Simulation summary

At the r2SCAN+rVV10 level, an isolated Hf adatom at the A step of stepped Ag(111) (square microfacet) (remark: the adatom is metastable, as it's lower once it enters or rearranges the surface) shows a distance to the nearest Ag atom at the step's foot of 2.69 Å, a Bader atomic charge at the step foot of 1.30 e and a Hirshfeld local magnetic moment magnitude at the bottom of the step of 0.00 μB. According to harmonic transition-state theory on rev-vdW-DF2, the elementary step AlH₃* + * → AlH₂* + H* on Pt(111) (remark: this method missed its lab check on barriers) has a log10(kf/s⁻¹) at 200 °C of 13.0, a log10(kf/s⁻¹) at 300 °C of 13.1, a log10(kf/s⁻¹) at 400 °C of 13.1 and a reactive sticking coefficient at 300 °C (log10) of 0.0. At the HSE06 + one-dimensional multiphonon theory level, a carbon atom occupying a silicon lattice site complexed with a hafnium atom occupying a silicon lattice site in beta-Si₃N₄ [P6₃/m, hexagonal] (M_tot = 1 μ_B at q = +1, M_tot = 0 μ_B at q = 0, metastable state at q = +1) (remark: from an extrapolated curve; such values missed their lab check badly, and real capture can be far faster) shows a hole capture cross section by direct multiphonon emission at 300 K for the defect in charge state 0 of 7.1e-16 cm², a hole capture cross section by direct multiphonon emission at 150 K for the defect in charge state 0 of 2.3e-16 cm², a hole capture cross section by direct multiphonon emission at 450 K for the defect in charge state 0 of 1.2e-15 cm², a hole trapping coefficient at 300 K via direct multiphonon emission, trap charge state 0 prior to capture of 8.2e-09 cm³/s and an activation energy of the hole capture cross section near 300 K for charge state 0 of 0.04 eV. At the rev-vdW-DF2 level, the reaction HfH(cyclo[CCHCHCHCH])Cp(NH)* → Hf(cyclo[CCHCHCHCH])Cp(NH)* + H* on Hf/N-terminated HfN(100) shows a breaking Hf-H bond distance at the TS of 3.33 Å, a TS imaginary mode frequency with a frozen slab (absolute value) of 215 cm⁻¹, a q_Bader(ads) at the TS of -1.54 e and a ZPE correction to Ea,fwd of -0.07 eV. At the hybrid DFT (HSE06) level, a silicon vacancy close to the Si(111)/SiO₂ interface (distance to interface 2: 1.5 Å, within Si, site coordination: 4 Si, Fermi level: Si VBM, reference phase: Si) (remark: one site in one model; a nearby site is lower; a lower state of another sort isn't counted; not checked against measurements) shows an E_form(q = -2) of 6.17 eV. At the DFT (r2SCAN) level, a Zn atom (neighbours O at 1.91, 1.95, 1.97 and 2.12 Å; nearest metal Zn at 2.82 Å) in amorphous mixed oxide of indium, gallium and zinc in the atomic proportions 1:3:2 (pristine structure from quench run 6) (remark: not checked against measurements; a learned potential made the glass) shows an initial-state zinc 1s core-electron binding energy minus its mean value in the film without defects of 0.19 eV. At the HSE06 + one-dimensional multiphonon theory level, a rhenium atom occupying a gallium lattice site in monoclinic Ga₂O₃ (Ga site with 6 O ligands, mean bond length 2.00 Å, net spin moment 2 μB when the charge is +2 and 3 μB when it is +1) (remark: the carrier changes its orbital on the way; the host also self-traps holes; from an extrapolated curve; other routes probably dominate; the repulsion is overstated; such values missed their lab check badly, and real capture can be far faster) shows a hole capture cross section by direct multiphonon emission at 300 K for the defect in charge state +1 of 5.2e-24 cm², a hole capture cross section by direct multiphonon emission at 450 K for the defect in charge state +1 of 4.7e-23 cm², a hole trapping coefficient at 300 K via direct multiphonon emission, trap charge state +1 prior to capture of 3.1e-17 cm³/s and an activation energy of the hole capture cross section near 300 K for charge state +1 of 0.14 eV. According to ωB97M-V/SMD//B3LYP-D4, the second transition state in the aqueous cleavage of the Si-O bond of Si(CH3)2-O in the ring Si(CH3)2O(SiH2O)2 (a cluster model of a low-k organosilicate) by HF2⁻ (3 further explicit waters, etchant at 1 mol/L, associative path; at this point: Si-O breaks and H transfer) has a Si(central)–O(leaving) Wiberg index of 0.23, a q_IAO(central Si) of 1.70 e and an IAO-derived partial atomic charge on the O being displaced of -0.99 e. According to r2SCAN+rVV10, an Ag monomer at a close-packed step on Rh(100) (remark: the program warned about an electronic state; the slab's magnetism may be an artefact) has an adatom energy at the step bottom relative to the terrace of -0.299 eV. At the transition-state theory on r2SCAN+rVV10 level, the reaction Si-O + H2S → Si-SH + H-O of one molecule with one Si-O bond in OSG (SiCOH) with one methyl group per three Si atoms (modeled as Si₃₀C₁₀O₅₅H₃₀) (attack on Si bonded to 4 O, cleaving one typical 1.6 Å bond to O that bridges 2 Si at 145°) (remark: not checked against measurements; the glass is a bond-switching model; may be several orders of magnitude too high; no tunnelling or back reaction) shows a log10 rate coefficient (s⁻¹, molecule already at the bond, 25 °C) of -35.4 and a log₁₀ of the pseudo-first-order rate constant per bond in s⁻¹, in equilibrium with gas at 1 bar and 25 °C of -37.7. At the rev-vdW-DF2 level, the reaction cyclo[C(CHCH3)CHCHCHCH]* → cyclo[C(CHCH2)CHCHCHCH]* + H* on Ni/Si-terminated NiSi(010) (axes b < a < c) (remark: not checked against measurements) shows a ΔE of reaction with adsorbates at infinite separation of -0.02 eV. According to rev-vdW-DF2, AlCl₂F* → AlClF* + Cl* on the Al-terminated NiAl(100) surface has a breaking Al-Cl bond distance at the TS of 3.33 Å, a TS imaginary mode frequency with a frozen slab (absolute value) of 74 cm⁻¹, a q_Bader(ads) at the TS of -1.60 e and a ZPE correction to Ea,fwd of -0.02 eV. According to LAK on r2SCAN geometries, 4H-SiC (P63mc) at a substitutional V doping level of 7.6×10²⁰/cm³ (1.56% of Si lattice sites) (ordered neutral k-site dopants, 4 C neighbors, undoped-host lattice (r2SCAN), site sym. m, w/o SOC) (remark: not checked against measurements; another form is close in energy, and other methods may prefer it) has a doping-induced shift of the lowest level of the split conduction band edge (minority spin) of -0.133 eV, a spectral weight of the lowest minority-spin CBM-derived level of 36 %, a ΔE on doping, 2nd-lowest split CBM level (minority spin) of -0.027 eV, a host CBM character of the second-lowest CBM-derived minority-spin level of 29 %, a doping-induced shift of the third-lowest level into which the conduction band edge splits, minority spin of 0.043 eV and a minority-spin weight of the third-lowest level split from the CBM of 13 %. According to PBEsol ΔSCF on r2SCAN+rVV10 geometries, a C atom (bonded to O and 2 C; one of 2 alike) of intact adsorbed 2,2,6,6-tetramethyl-3,5-heptanedione (enol) on hydroxylated (-111) surface of monoclinic HfO₂ with 2.3 terminal and 2.3 bridging OH groups per nm² (surface coverage 0.57 nm⁻²) (remark: its lab check passed, but had no case like this; at best metastable, as a reacted form is lower; less sure, as electrons probably drifted into a level that the hole pulls down) has an EB(C 1s) (adsorbate-free surface E_vac = 0, calibrated to one experimental line) of 292.39 eV. According to DD-PBE0 on HSE06 geometries, tellurium at a substitutional site complexed with tellurium at a substitutional site in diamond cubic Si (charge +1, spin 1/2, about C3v symmetry, nucleus: Si with 4 Si at 2.34 to 2.36 Å, 5.75 Å from the atom with the most spin, mean of 3 alike) (remark: probably depends on the cell's size; the isotropic part lacks core polarization) has an isotropic part of the ²⁹Si hyperfine tensor of -17.4 MHz and a b(²⁹Si) (A∥ = a + 2b) of -0.35 MHz. According to DD-PBE0 on HSE06 geometries, Hf on Al's site next to N on O's site in α-Al2O3 [R-3c] (charge +1, spin 1/2, about C1 symmetry, nucleus: O with 4 Al at 1.87 to 2.01 Å, 2.73 Å from the atom with the most spin) has a ¹⁷O hyperfine coupling (Axx + Ayy + Azz)/3 of -4.41 MHz, an axial component of the ¹⁷O hyperfine tensor, (A∥ − A_iso)/2 of -3.14 MHz, a ¹⁷O quadrupole coupling constant of 2.33 MHz and an atomic spin population (Voronoi partitioning) of 0.016 electrons.